Calculated properties

monoclinic ZrO2 (P21/c), lattice-matched to the polar phase's (011) plane under -2% biaxial strain, in its own preferred orientation by energy by HSE06 on r2SCAN+rVV10 geometries (remark: not checked against measurements) → highest filled level relative to the polar Pca21 film's (aligned at the anions) -0.12 eV, lowest empty level relative to the polar Pca21 film's (aligned at the anions) -0.19 eV